First-principles data

TASK run on Ge2S3Te in C2, No. 5, +1% uniaxial strain along [010], other dimensions held finished: harmonic average of the effective mass of holes over crystal directions = 1.512 m₀
vdW-DF-C09 run on ClSeY in Pmmn, No. 59 (remark: doubtful) finished: harmonic average of the effective mass of holes over crystal directions = 0.658 m₀
DFT-PBEsol run on Br4Rb2S in I4/mmm, No. 139, +4.5% shear strain between [100] and [001] (remark: doubtful: two programs disagree under PBEsol) finished: harmonic average of the effective mass of holes over crystal directions = 5.054 m₀
DFT-r2SCAN run on AuCs3Ge4 in Pmmn, No. 59, +1.2% biaxial strain in the (001) plane (remark: doubtful) finished: harmonic average of the effective mass of holes over crystal directions = 0.460 m₀